DFT results

| Crystal | Symmetry | Case | Method | Schottky barrier E_C − E_F at the junction with GaN(10−10) (r2SCAN+rVV10, HSE06-corrected band edges) [eV] | Hole Schottky barrier in contact with GaN(10−10) from r2SCAN+rVV10 using HSE06 band edges [eV] |
|---|---|---|---|---|---|
| BaGe | Cmcm | partner: GaN(10-10) | r2SCAN+rVV10 with HSE06's edges | 0.93 | 2.31 |
| orthorhombic B1 C1 Mo2 Nb1 | Cmcm, No. 63 | partner: GaN(10-10) | r2SCAN+rVV10 with HSE06's edges | 1.22 | 2.02 |